When K3CrS4 (space group Fmm2) is calculated with r2SCAN+rVV10, the volume magnetization μ0M is 0.054 T and the spin polarization at the Fermi level is 100 %. We ran r2SCAN meta-GGA on As2CuLa2O2Zn (space group P-4m2, #115) and found that its compression modulus is 77 GPa. When Sn2Nb2O7 (space group C2/m) is calculated with r2SCAN shifted to the HSE06 gap, the computed E_onset − Eg is 0.23 eV, the E_onset (direct absorption, α = 10/μm) is 3.18 eV, the α_direct at λ = 589 nm is 0.00 per μm and the theoretical maximum power conversion efficiency of a 0.5 μm thick solar cell from direct absorption is 7.0 %. When Ba3Bi3Pt2 (space group Cmcm, #63) is calculated with r2SCAN+rVV10, the E_f is -0.90 eV/atom. We ran r2SCAN+U+rVV10 on KMnIn2Cl5 (space group Cmc21) and found that its electron occupation of the 3p subshell per potassium atom is 6.0, its K 3p-band center vs. VBM (occupied states) is -12.80 eV, its electron occupation of the 3d subshell per manganese atom is 5.2, its Mn 3d-band center vs. VBM (occupied states) is -3.68 eV, its electron occupation of the 5s subshell per indium atom is 1.9 and its In 5s-band center vs. VBM (occupied states) is -2.16 eV. We ran r2SCAN+U on Mn2SnV3(PO4)6 (space group P1) and found that its elastic constant C45 is 5.4 GPa, its elastic constant C46 is 0.2 GPa and its elastic constant C56 is -0.7 GPa. When BaCl8Ga2 (space group P2/c, #13) is calculated with r2SCAN+rVV10, the in-plane conduction-band effective mass is 0.54 m₀, the density-of-states mass of conduction electrons is 0.68 m₀, the effective density of states in the conduction band at 300 K is 1.4e+19 cm^-3, the ΔE to next CB is 0.37 eV, the mh* is 6.6 m₀ and the in-plane hole mass is 5.1 m₀. We ran HSE06 hybrid DFT on LaN4Y3 (space group P2/c, #13) and found that its computed band gap Eg is 1.09 eV. When Se4TiZr2 (space group C2/m, #12) is calculated with r2SCAN meta-GGA, the d(log moment)/d(log volume) is 1.69 and the B is 72.2 GPa. When Br6GaKPa (space group P-31c, #163) is calculated with r2SCAN+rVV10, the energy offset ΔE to the next same-spin valence band is 0.00 eV and the separation of the valence-band edges of the two spin channels is 1.41 eV. We ran r2SCAN meta-GGA on F4K2Sr (space group Pbam, #55) and found that its E_f is -3.45 eV/atom. We ran r2SCAN+rVV10 on Ca5PbBr12 (space group C2/m) and found that its volume per atom is 32.7 A^3/atom.